Simulation summary

Ba2Co(AsO4)2 (space group P-1), at 300 K | r2SCAN+U | median free path (heat carriers) 19 nm | median speed (heat carriers) 2.2 km/s | median lifetime (heat carriers) 7.3 ps
Sr₅Ag₂O₈ (strontium silver oxide) (space group I4/mmm), for T = 600 K | r2SCAN | median free path (heat carriers) 6.6 nm | median speed (heat carriers) 2.9 km/s | median lifetime (heat carriers) 2.4 ps